Computed values

Compound & Space group & Functional & Magnetic moment [Bohr magnetons per atom] \\
\hline
Ba$_{2}$InMoO$_{6}$ (barium indium molybdenum oxide) & R-3m & r²SCAN+U & 0.10 \\
BaEuMnS3 & Cmcm & r²SCAN+rVV10 & 0.33 \\
CsMgNpTe$_{3}$ (cesium magnesium neptunium telluride) & Cmcm & r²SCAN+rVV10 & 0.67 \\
Na2NiOsO6 & P21/c & r²SCAN+U & 0.00 \\
RbAcCoO$_{4}$ (rubidium actinium cobalt oxide) & P2$_{1}$/m & r²SCAN+U & 0.00 \\
Cs$_{3}$NbF$_{7}$ (cesium niobium fluoride) & Cm & r²SCAN & 0.09 \\
Zr-Cr-In compound Zr$_{6}$CrIn$_{2}$ & P-62m & r²SCAN & 0.00 \\
K$_{4}$Ni(N$_{3}$)$_{6}$·2H$_{2}$O & P-1 & r²SCAN & 0.00 \\
LiInPu$_{2}$Cl$_{8}$ (lithium indium plutonium chloride) & P2/m & r²SCAN+rVV10 & 0.00 \\
CrSn$_{4}$Se$_{8}$ (chromium tin selenide) & R-3m & r²SCAN+rVV10 & 0.00 \\
ScNi2Si3 & I4/mmm & r²SCAN & 0.06 \\
Sc-Zr compound Sc$_{5}$Zr$_{3}$ & Pmn2$_{1}$ & r²SCAN & 0.00 \\
Pu2NaRb3O9 & P-3m1 & r²SCAN+U & 0.00 \\
MgCuO2 & P21/m & r²SCAN & 0.00 \\
Ni-Pd compound NiPd$_{4}$ & I4/mmm & r²SCAN & 0.43 \\
Ta$_{4}$CoSi (tantalum cobalt silicide) & I422 & r²SCAN & 0.00 \\
Co-Ni-Pt compound CoNiPt$_{6}$ & P4/mmm & r²SCAN & 0.58 \\
Ca$_{6}$InSi$_{2}$ (calcium indium silicide) & Immm & r²SCAN & 0.17 \\
Tl$_{3}$WF$_{7}$ (thallium tungsten fluoride) & R3m & r²SCAN+U & 0.18 \\
Na2MnCl4 & Cmmm & r²SCAN+U+rVV10 & 0.00 \\
Hf-Ti-Zn compound HfTiZn$_{3}$ & Cmcm & r²SCAN & 0.13 \\
Cs2RbUBr8 & P2/m & r²SCAN+rVV10 & 0.08 \\
Ti2Mn3Ru & P63/mmc & r²SCAN & 0.00 \\
Na3NbF7 & Cm & r²SCAN & 0.09 \\